At the GAM level, substitutional scandium on the nickel site in spinel GeNi2O4 (substituted fraction x = 1/8) shows a cell spin magnetic moment of 13 μ_B and a maximum local spin moment of 1.509 μ_B.

According to SOGGA, a neutral vacancy on the oxygen sublattice (site 1 of 2) in LuO8Si2Ta in I-4m2, no. 119 (relative to the pure elements, supercell of 36 atoms) (remark: doubtful: it includes the strain energy of another functional's geometry) has a formation energy E_f of 5.68 eV.